Calculated properties

With rev-vdW-DF2, we obtain for Al(N(CH3)2)3 adsorbed on Al-terminated RuAl(100) precovered with 5.0 Cl per nm² (supercell area of 1.61 nm²) a nearest surface Al distance from adsorbate N of 2.04 Å, a maximum Al-N bond length within the adsorbate of 1.96 Å and a maximum C-N bond length within the adsorbate of 1.50 Å.
Calculations on zinc-blende-type AlN alloyed with In and Y at cation fractions of 4.17% and 4.17%, respectively (fully relaxed Al$_{44}$In$_{2}$Y$_{2}$N$_{48}$ supercell, one special quasi-random structure) with r2SCAN+rVV10 (remark: not checked against measurements) yield a lattice parameter a of 4.426 Å.